DFT results

crystal  case  functional  remark  E_ads (negative for exothermic adsorption) [eV]
clean GaAs(001)-β2(2×4)  reaction InCl(g) → InCl* (adsorption of a growth species), 2.55 nm² cell  rev-vdW-DF2//r²SCAN+rVV10  not checked against measurements  -1.36